First-principles data

hybrid DFT (HSE06) run on phosphorus(V) nitride (P21/c) finished: calculated least direct gap = 4.09 eV
DFT (r2SCAN) run on Ti2Co3IrIn2 (P4/nmm) finished: bulk modulus = 166 GPa